DFT results

Mg3ZnAl3 (10-11) in P6_3/m, No. 176, 7.7 Å slab / DFT-PBEsol / work function: 3.98 eV
ordered Ta0.8Nb0.2 (001) in I4/m, No. 87, 11.5 Å slab / DFT-r2SCAN / work function: 3.69 eV
Ta3TiC4, film with its surfaces parallel to the (11-20) planes, slab thickness ca. 8 Å, Miller indices {110} in the underlying cubic lattice, Nb substitution at the outermost Ta positions / DFT-r2SCAN / work function: 3.71 eV
Ga3Al2N2P3 (100) in I-4m2, No. 119, 5.4 Å slab / vdW-DF3-opt2 / work function: 4.92 eV
BaCuSn (110) in C2/m, No. 12, 8.3 Å slab / DFT-PBEsol / work function: 3.92 eV
ScGe2Sb3Te8 in Cm, sheet, 2 layers / HSE12 (remark: doubtful) / work function: 4.36 eV
Sr3Pd2As3 (001) in Cmcm, No. 63, 7.9 Å slab / DFT-HSE06 (remark: doubtful) / work function: 4.14 eV
rock-salt GaP in Fm-3m, (001) surface, 10.2 Å film / PBEsol+D3(BJ) / work function: 4.73 eV; vs experiment: GaP (F-43m): work function = 4.8 eV
Ni8Te (001) in I4/mmm, No. 139, 7.2 Å slab / DFT-PBEsol / work function: 4.88 eV
Y8Ti, film with its surfaces parallel to the (100) planes, slab thickness ca. 10 Å, Miller indices {110} in the underlying cubic lattice, Sc substitution at the outermost Y positions / DFT-r2SCAN / work function: 3.33 eV
TaV2W3 (110) in P4/mmm, No. 123, 8.8 Å slab / DFT-PBEsol / work function: 4.83 eV
TaW2S3Se3 in Cm, No. 8, 2D slab, number of layers: 1 / DFT-r2SCAN (remark: doubtful) / work function: 5.33 eV
SrAg3Ga (100) in I4mm, No. 107, 7.0 Å slab / HISS / work function: 3.72 eV
Fe2Co2PtNi (10-10) in P-3m1, No. 164, 14.0 Å slab / DFT-r2SCAN / work function: 4.34 eV
Zr2NiP2 (11-20) in P6_3/mmc, No. 194, 5.6 Å slab / DFT-PBEsol / work function: 4.11 eV
Sc4Ir2Rh (0001) in R-3m, No. 166, 21.9 Å slab / r2SCAN+D3(BJ)-ATM+SOC / work function: 2.83 eV